Calculated properties

When rhombohedral ordered Ta1.5Nb1.5Pt [R32, #155] is calculated with DFT-PBEsol (remark: doubtful: the average over energy may be far from the value at the Fermi level itself, and can even change the other way), the electronic density of states near the Fermi level (within about 0.2 eV) is 1.177 states/eV per atom. We ran HISS on tetragonal WPt3 [I4/mmm, #139] and found that its electronic density of states near the Fermi level (within about 0.2 eV) is 0.455 states/eV per atom and its avg. Fermi velocity v_F is 6.016 10⁵ m/s. We ran DFT-r2SCAN on cubic LiPd2Sn [Fm-3m, #225] and found that its electronic density of states near the Fermi level (within about 0.2 eV) is 0.377 states/eV per atom and its avg. Fermi velocity v_F is 9.210 10⁵ m/s. When trigonal HfPt2Se5Te [P3m1, #156] is calculated with DFT (LDA), the electronic density of states near the Fermi level (within about 0.2 eV) is 0.141 states/eV per atom. When tetragonal MoIr4Al5 [P4/mmm, #123] is calculated with HSEsol, the electronic density of states near the Fermi level (within about 0.2 eV) is 0.280 states/eV per atom. We ran r²SCAN+SOC on CoPtGe [F-43m] and found that its electronic density of states near the Fermi level (within about 0.2 eV) is 0.509 states/eV per atom. When SrRuCuSi2 [I-4m2] is calculated with DFT (LDA), the electronic density of states near the Fermi level (within about 0.2 eV) is 0.607 states/eV per atom. We ran DFT-PBEsol on rhombohedral Hf2Nb5 [R-3m, #166] and found that its electronic density of states near the Fermi level (within about 0.2 eV) is 1.528 states/eV per atom. When orthorhombic Nb4CN [Cmmm, #65] (lattice parameters set to Hf4CN values) is calculated with r²SCAN+D3(BJ)-ATM, the electronic density of states near the Fermi level (within about 0.2 eV) is 0.727 states/eV per atom. When Cu3Au-type ZrPt3 ((001) plane strained biaxially by +1.5%) is calculated with r²SCAN+rVV10, the electronic density of states near the Fermi level (within about 0.2 eV) is 0.132 states/eV per atom, the energy difference ΔE with respect to the unstrained lattice is 7.833 meV per atom and the mean biaxial stress (tension positive) is 5.050 GPa. When B3N2As [P3m1] (at 6 GPa) is calculated with DFT-HSE06, the electronic density of states near the Fermi level (within about 0.2 eV) is 0.059 states/eV per atom. When orthorhombic NbTiSi [Fmmm, #69] is calculated with PBEsol+SOC, the electronic density of states near the Fermi level (within about 0.2 eV) is 0.707 states/eV per atom. When orthorhombic ScSn [Cmcm, #63] is calculated with DFT-r2SCAN, the electronic density of states near the Fermi level (within about 0.2 eV) is 0.548 states/eV per atom, the avg. Fermi velocity v_F is 4.534 10⁵ m/s, the direction-averaged ω_p is 3.670 eV and the ρ_0λ averaged over transport directions is 17.84 10⁻¹⁶ Ω m². We ran DFT (LDA) on rhombohedral Hf2V3Pt [R-3m, #166] and found that its electronic density of states near the Fermi level (within about 0.2 eV) is 0.844 states/eV per atom. We ran DFT-PBEsol on Mg2Cd [C2/c] and found that its electronic density of states near the Fermi level (within about 0.2 eV) is 0.313 states/eV per atom, its direction-averaged ω_p is 6.668 eV and its ρ_0λ averaged over transport directions is 11.85 10⁻¹⁶ Ω m². We ran DFT-PBEsol on monoclinic TaNb2N [C2/m, #12] and found that its electronic density of states near the Fermi level (within about 0.2 eV) is 0.563 states/eV per atom, its avg. Fermi velocity v_F is 3.908 10⁵ m/s, its Voigt–Reuss–Hill shear modulus is 92.30 GPa, its Hill-averaged Young's modulus is 245.2 GPa, its polycrystalline Poisson's ratio ν (Hill average) is 0.328 and its longitudinal wave velocity of the polycrystalline aggregate is 5.764 km/s.